Computed values

With DFT-r2SCAN, we obtain for the (11-20) surface of Co2Pd (P-3m1) (3.9 Å film) a magnetization M of 1.5 μB/atom.

With SevenNet-l3i5 (machine-learned potential), we obtain for an Al_Cd center in Cd2HgS3 (No. 44) (-0.75% biaxial strain in the (001) plane, 1/10 doping) a substitution energy E_sub of -1.1 eV.

Calculations on a Se_Te× center in ordered PbS0.5Se0.25Te0.25 (No. 160) (32-atom supercell, referenced to the pure elements) with MACE-MPA-0 (machine-learned potential) yield an energy of formation of -0.3 eV.

With DFT-PBEsol, we obtain for a film, in (001) orientation, of cobalt metal (Co) (~9 Å thick, outermost Co replaced by Cu) a magnetization M of 0.9 μB/atom.

Calculations on the (110) face of zinc-blende carborundum (15.5-Å-thick slab passivated with hydrogen) with DFT-PBEsol yield an ionization potential (IP) of 5.0 eV.

With r2SCAN+rVV10, we obtain for the (11-20) face of NiAgAl2 (No. 166) (4.2 Å thin film) a calculated band-gap energy of 0.0 eV.

Calculations on ordered Ta0.5Nb0.5Br2.5Cl1.5 (No. 1) with PBE+D3(BJ) yield a D_calc of 4.733 g/cm3, a nearest-neighbor distance averaged over all atoms of 2.476 angstrom, a unit cell dimension a of 6.946 angstrom, a lattice constant b of 7.007 angstrom, a c of 7.348 angstrom and an avg. distance from Nb to its 6 NNs of 2.513 angstrom.

Calculations on the (110) face of α-copper indium selenide (4.1 Å thin film) with DFT-PBE yield an electron affinity of 4.1 eV. In experiments on CuInSe2 (chalcopyrite, I-42d), the electron affinity is 4.6 eV (p-type).